Simulation summary

We ran PBEsol on monoclinic Sn₂CaBaO₆ (space group #6) and found that its density is 6.185 g/cm³, its mean distance to the nearest neighbour is 2.157 Å, its lattice constant a is 4.098 Å, its lattice constant b is 5.781 Å, its lattice constant c is 5.789 Å and its β of the conventional cell is 90.69 °.
When tetragonal ZnPb₂N₂ (space group #139) is calculated with PBEsol, the density is 9.446 g/cm³, the mean distance to the nearest neighbour is 2.015 Å, the lattice constant a is 3.878 Å, the lattice constant c is 11.87 Å and the mean distance from the Zn site to its 2 nearest neighbours is 1.837 Å.
When trigonal In₂PAs (space group #156) is calculated with PBE, the density is 4.969 g/cm³, the mean distance to the nearest neighbour is 2.616 Å, the lattice constant a is 4.287 Å, the lattice constant c is 14.09 Å and the mean distance from the In site to its 4 nearest neighbours is 2.631 Å.
We ran PBEsol on orthorhombic SiGe (space group #44) and found that its density is 3.932 g/cm³, its mean distance to the nearest neighbour is 2.391 Å, its lattice constant a is 3.923 Å, its lattice constant b is 3.925 Å, its lattice constant c is 27.63 Å and its mean distance from the Ge site to its 4 nearest neighbours is 2.407 Å.
We ran PBEsol on orthorhombic SeSnO₄ (space group #65) and found that its density is 6.026 g/cm³, its mean distance to the nearest neighbour is 2.046 Å, its lattice constant a is 6.701 Å, its lattice constant b is 6.749 Å, its lattice constant c is 3.188 Å and its mean distance from the Se site to its 6 nearest neighbours is 2.047 Å.
When trigonal VTiC (space group #156) is calculated with PBEsol, the density is 5.304 g/cm³, the mean distance to the nearest neighbour is 2.043 Å, the lattice constant a is 2.931 Å, the lattice constant c is 4.662 Å and the mean distance from the V site to its 3 nearest neighbours is 2.014 Å.
Measurements on MoN (P-6m2) find a = 2.86, c = 2.804 Å (WC type). Measurements on MoN (hexagonal) find a density of 9.2 g/cm³ (298 K). When WC-type MoN (space group #187) is calculated with PBE, the density is 8.995 g/cm³, the mean distance to the nearest neighbour is 2.184 Å, the lattice constant a is 2.869 Å, the lattice constant c is 2.848 Å and the mean distance from the Mo site to its 6 nearest neighbours is 2.184 Å.
When rhombohedral GePbCSn (space group #160) is calculated with rev-vdW-DF2, the density is 7.032 g/cm³, the mean distance to the nearest neighbour is 2.358 Å, the lattice constant a is 4.057 Å, the lattice constant c is 20.41 Å and the mean distance from the Pb site to its 3 nearest neighbours is 2.444 Å.
We ran PBE+D3(BJ) on TiSSe (space group P-6m2) and found that its density is 4.484 g/cm³, its mean distance to the nearest neighbour is 2.495 Å, its lattice constant a is 3.377 Å, its lattice constant c is 11.92 Å and its mean distance from the Ti site to its 6 nearest neighbours is 2.495 Å.
When trigonal WZrS₃Te (space group #156) is calculated with PBE+D3(BJ), the density is 6.750 g/cm³, the mean distance to the nearest neighbour is 2.545 Å, the lattice constant a is 3.315 Å, the lattice constant c is 12.89 Å and the mean distance from the W site to its 6 nearest neighbours is 2.445 Å.
When Y2ScAlN4 (space group R-3m) (R3m order with 40% unlike pairs) is calculated with PBEsol, the density is 5.285 g/cm³ and the mean distance to the nearest neighbour is 2.258 Å.
When hexagonal ZnMgGeSb₂ (space group #187) is calculated with r2SCAN, the density is 5.100 g/cm³, the mean distance to the nearest neighbour is 2.659 Å, the lattice constant a is 4.250 Å, the lattice constant c is 16.89 Å and the mean distance from the Mg site to its 9 nearest neighbours is 3.222 Å.
When tetragonal TiHfSr₂O₆ (space group #127) is calculated with PBEsol, the density is 6.562 g/cm³, the mean distance to the nearest neighbour is 2.108 Å, the lattice constant a is 5.602 Å and the lattice constant c is 8.026 Å.
When Ti2NiSi3 (space group C222) is calculated with PBE, the density is 4.746 g/cm³, the mean distance to the nearest neighbour is 2.516 Å, the lattice constant a is 4.744 Å, the lattice constant b is 8.138 Å, the lattice constant c is 8.653 Å and the mean distance from the Ni site to its 10 nearest neighbours is 2.646 Å.
When monoclinic SnGeSb₄S₈ (space group #8) is calculated with PBE, the density is 4.209 g/cm³, the mean distance to the nearest neighbour is 2.524 Å, the lattice constant a is 12.54 Å, the lattice constant b is 5.554 Å, the lattice constant c is 11.46 Å and the β of the conventional cell is 112.5 °.
When rhombohedral MoHfCSi (space group #160) is calculated with r2SCAN, the density is 9.179 g/cm³, the mean distance to the nearest neighbour is 2.292 Å, the lattice constant a is 3.233 Å, the lattice constant c is 18.86 Å and the mean distance from the Hf site to its 3 nearest neighbours is 2.237 Å.
We ran PBE on Co2PtPd (space group Cmmm) (spins alternating (001) planes) and found that its density is 13.02 g/cm³ and its mean distance to the nearest neighbour is 2.647 Å.
When hexagonal Cu₁₀LaSr (space group #191) is calculated with PBE, the density is 7.365 g/cm³, the mean distance to the nearest neighbour is 2.622 Å, the lattice constant a is 5.236 Å, the lattice constant c is 8.187 Å and the mean distance from the La site to its 18 nearest neighbours is 3.221 Å.
When orthorhombic Pb₂SiC (space group #25) is calculated with PBE, the density is 7.719 g/cm³, the mean distance to the nearest neighbour is 2.249 Å, the lattice constant a is 3.177 Å, the lattice constant b is 3.584 Å, the lattice constant c is 8.589 Å and the mean distance from the Pb site to its first shell of neighbours is 2.838 Å.
We ran PBE+D3(BJ) on TiSnS2Se2 (space group Pm) and found that its density is 4.822 g/cm³, its mean distance to the nearest neighbour is 2.506 Å, its lattice constant a is 5.878 Å, its lattice constant b is 3.535 Å, its lattice constant c is 6.442 Å and its β of the conventional cell is 90.51 °.
We ran PBEsol on Nb2Si2CGe3 (space group Amm2) and found that its density is 5.316 g/cm³, its mean distance to the nearest neighbour is 2.183 Å, its lattice constant a is 3.635 Å, its lattice constant b is 6.620 Å, its lattice constant c is 12.25 Å and its mean distance from the Nb site to its first shell of neighbours is 2.380 Å.
When tetragonal WHfO₅ (space group #107) is calculated with LDA, the density is 5.557 g/cm³, the mean distance to the nearest neighbour is 1.859 Å, the lattice constant a is 5.247 Å, the lattice constant c is 9.604 Å and the mean distance from the Hf site to its 5 nearest neighbours is 1.987 Å.
When Ir2PdNiGe4 (space group Pm) is calculated with PBEsol, the density is 11.62 g/cm³, the mean distance to the nearest neighbour is 2.427 Å, the lattice constant a is 5.490 Å, the lattice constant b is 3.585 Å, the lattice constant c is 6.099 Å and the β of the conventional cell is 90.30 °.
We ran PBEsol on cubic Sr₃NCl₃ (space group #221) and found that its density is 3.511 g/cm³, its mean distance to the nearest neighbour is 2.830 Å, its lattice constant a is 5.659 Å and its mean distance from the N site to its 6 nearest neighbours is 2.830 Å.
We ran PBE on TiMoAl4 (space group F222) and found that its density is 4.346 g/cm³, its mean distance to the nearest neighbour is 2.694 Å, its lattice constant a is 5.031 Å, its lattice constant b is 8.372 Å, its lattice constant c is 9.136 Å and its mean distance from the Mo site to its 10 nearest neighbours is 2.785 Å.
Measurements on SbVO4 (P42/mnm) find a density of 5980 kg/m³. We ran PBE+D3(BJ) on SbVO4 (space group P-6m2) and found that its density is 5.478 g/cm³, its mean distance to the nearest neighbour is 2.074 Å, its lattice constant a is 2.954 Å, its lattice constant c is 9.498 Å and its mean distance from the O site to its 3 nearest neighbours is 2.074 Å.
In experiments on Nb2CGe (P63/mmc), the density is 7.7 g/cm³ (theoretical density from lattice parameters) and a = 3.24, c = 12.82 Å. We ran r2SCAN on Nb2CGe MAX phase (space group P63/mmc) and found that its density is 7.827 g/cm³, its mean distance to the nearest neighbour is 2.337 Å, its lattice constant a is 3.262 Å, its lattice constant c is 12.45 Å and its mean distance from the Nb site to its 3 nearest neighbours is 2.212 Å.
We ran PBEsol on InGaBN3 (space group P3m1) and found that its density is 6.095 g/cm³, its mean distance to the nearest neighbour is 1.773 Å, its lattice constant a is 3.100 Å, its lattice constant c is 7.769 Å and its mean distance from the N site to its first shell of neighbours is 1.893 Å.
When InGa7N8 (space group Cmm2) is calculated with rev-vdW-DF2, the density is 6.231 g/cm³, the mean distance to the nearest neighbour is 1.926 Å, the lattice constant a is 6.745 Å, the lattice constant b is 9.688 Å, the lattice constant c is 5.831 Å and the mean distance from the Ga site to its 3 nearest neighbours is 1.926 Å.
When trigonal AlGa₃N₃Sb (space group #156) is calculated with PBE, the density is 5.257 g/cm³, the mean distance to the nearest neighbour is 2.056 Å, the lattice constant a is 3.180 Å, the lattice constant c is 14.42 Å and the mean distance from the Sb site to its 4 nearest neighbours is 3.080 Å.
When rhombohedral Ti₃Si₃N₈ (space group #166) is calculated with PBE, the density is 4.119 g/cm³, the mean distance to the nearest neighbour is 1.918 Å, the lattice constant a is 5.716 Å, the lattice constant c is 14.53 Å and the mean distance from the Ti site to its first shell of neighbours is 1.984 Å.
We ran PBEsol on PbZnSeTe (space group P3m1) and found that its density is 6.312 g/cm³, its mean distance to the nearest neighbour is 2.661 Å, its lattice constant a is 4.107 Å, its lattice constant c is 8.628 Å and its mean distance from the Pb site to its 4 nearest neighbours is 3.091 Å.